LaFeO3 (P3m1) by PBEsol -> harmonic mean of the directional hole effective masses 2.075 m0, highest spin magnetic moment among all atomic sites 3.520 μ_B [expt.: LaFeO3 (Pnma): ordered moment = 4.6 μB (for Fe)]
FeMn (Pm-3m) by r2SCAN -> volume per atom 11.8 A^3/atom